According to HSE06+D3(BJ), monoclinic SnBr2I2 (C2/c, #15) (pressurized to 1.5 GPa) has a calculated direct gap E_g,dir of 2.871 eV. According to r2SCAN, Ba2CoIr3As4 (C222) has a heat of formation of -0.7 eV/atom.